DFT results

BaSrZnP2 [Cmc21] was studied in HSE06, where its ΔE_f equals -1.06 eV per atom. Within PET-OMAD-S (machine-learned potential), orthorhombic AlInPAs [Pmm2, no. 25] is found to have a minimum optical phonon frequency ω_min at the Γ point (imaginary modes negative) of 45.36 1/cm. orthorhombic MoCd3N4 [Pmn21, no. 31] was studied in HSE06, where its calculated electronic band gap equals 2.45 eV. trigonal Al3Fe2 [P-3m1, no. 164] (same cell size and shape as Fe2Ga3) was studied in HSE06, where its net magnetization equals 0.96 μ_B/atom. Within PBEsol, monoclinic ZnAg2SiSTe3 [Cm, no. 8] is found to have a minimum optical phonon frequency ω_min at the Γ point (imaginary modes negative) of 34.89 1/cm. Within r2SCAN, ScCoZn [Imma] is found to have a minimum optical phonon frequency ω_min at the Γ point (imaginary modes negative) of 76.19 1/cm. Within HSE06, monoclinic AlHf2Si2 [C2/m, no. 12] is found to have a calculated electronic band gap of 0.00 eV. rhombohedral Ti2NAs [R3m, no. 160] was studied in r2SCAN+SOC, where its V/N equals 12.8 A^3/atom.